Simulation summary

| compound | system | theory | remark | result |
|---|---|---|---|---|
| Ga vacancy near the SiO<sub>2</sub>/Al<sub>0.25</sub>Ga<sub>0.75</sub>N interface, polar faces | 1.2 Å into the Al0.25Ga0.75N from interface 2, the N face, (000-1), of Al0.25Ga0.75N against SiO2, at a site bonded to 4 N | HSE06 hybrid DFT | one site in one model; a metastable level; the defect moves or rebonds away from this site; includes a wider rearrangement of the stack; not converged with the cell's size; this method missed its lab check | Fermi level position above the Al<sub>0.25</sub>Ga<sub>0.75</sub>N VBM where the stable charge state changes between +2 and -1 1.97 eV; Fermi level position above the Al<sub>0.25</sub>Ga<sub>0.75</sub>N VBM where the stable charge state changes between 0 and -1 2.03 eV; CTL (0/-1) depth below the Al<sub>0.25</sub>Ga<sub>0.75</sub>N CBM 1.69 eV; E<sub>t</sub> − E<sub>v</sub> (0/-1), a-SiO<sub>2</sub> 2.91 eV; energy from the 0/-1 transition level up to the amorphous SiO<sub>2</sub> CBM 4.56 eV |
| a Si dangling bond (backed by three N) with added O near the interface of Si3N4 on the polar faces of Al0.25Ga0.75N | 1.0 Å into the amorphous Si3N4 from interface 2, the N face, (000-1), of Al0.25Ga0.75N against Si3N4 | r2SCAN meta-GGA | one site in one model; a metastable level in HSE06; a lower structure may be missing; the passivant also bonds to other atoms; its rebonding leaves an atom further out short of a bond; the same calculation in HSE06 missed its lab check | Fermi level position above the Al<sub>0.25</sub>Ga<sub>0.75</sub>N VBM where the stable charge state changes between +1 and 0 2.21 eV |
| H interstitial near the Al<sub>2</sub>O<sub>3</sub>/Al<sub>0.25</sub>Ga<sub>0.75</sub>N(0001) interface | 5.0 Å into the Al0.25Ga0.75N from interface 2, the N face, (000-1), of Al0.25Ga0.75N against Al2O3, bonded to 1 N at charge +1, bonded to 2 Al + 1 Ga at charge -1 | HISS | one site in one model; a metastable level in HSE06; the same calculation in HSE06 missed its lab check | Fermi level position above the Al<sub>0.25</sub>Ga<sub>0.75</sub>N VBM where the stable charge state changes between 0 and -1 2.28 eV |